Calculated properties

S2 Se2 Ti1 Zr1 (P-3m1)
functional: rVV10
stiffness matrix element C33: 46.26 GPa
stiffness matrix element C44: 11.88 GPa
VRH Poisson's ratio: 0.244

C3 Hf3 N2 V2 (I4/mmm)
functional: PBEsol
stiffness matrix element C33: 520.3 GPa
stiffness matrix element C44: 150.0 GPa
VRH Poisson's ratio: 0.222
vL (polycrystal): 6.866 km/s
transverse acoustic velocity vT in polycrystalline form: 4.103 km/s
elastic-constant Debye temperature TD: 613.5 K

Co1 Ni2 Sn3 (P-3m1), on the lattice of CoNi2Al3
functional: r2SCAN
stiffness matrix element C33: 650.7 GPa
stiffness matrix element C44: 96.29 GPa
VRH Poisson's ratio: 0.391
vL (polycrystal): 6.883 km/s
transverse acoustic velocity vT in polycrystalline form: 2.916 km/s
elastic-constant Debye temperature TD: 433.5 K

B3 Rh2 (P63/mmc)
functional: HSE06
stiffness matrix element C33: 640.8 GPa
stiffness matrix element C44: 130.0 GPa
VRH Poisson's ratio: 0.350
vL (polycrystal): 7.044 km/s
transverse acoustic velocity vT in polycrystalline form: 3.381 km/s
elastic-constant Debye temperature TD: 532.6 K